Simulation summary

Crystal, Symmetry, Functional, Result
Al2SeSCl2, "Pm, no. 6", QSGW, photon energy at which the absorption coefficient reaches 10 μm⁻¹ 6.878 eV; optical reflectivity at a wavelength of 589 nm 9.338 %; n(589 nm) 1.880; Im(ñ) at 589 nm 0.000; n(193 nm) 2.376; Im(ñ) at 193 nm 0.011
YInS3, Cmc21, HSE06+D3(BJ), photon energy at which the absorption coefficient reaches 10 μm⁻¹ 3.863 eV; optical reflectivity at a wavelength of 589 nm 17.55 %; n(589 nm) 2.442; Im(ñ) at 589 nm 0.000; n(193 nm) 2.206; Im(ñ) at 193 nm 1.383
Swarts reagent (SbF3), "Ama2, no. 40", HSEsol, photon energy at which the absorption coefficient reaches 10 μm⁻¹ 5.941 eV; Im(ñ) at 589 nm 0.000
Fr3CsBrCl3, "Amm2, no. 38", HSE, photon energy at which the absorption coefficient reaches 10 μm⁻¹ 6.454 eV; optical reflectivity at a wavelength of 589 nm 5.204 %; n(589 nm) 1.591; Im(ñ) at 589 nm 0.000; n(193 nm) 1.915; Im(ñ) at 193 nm 0.144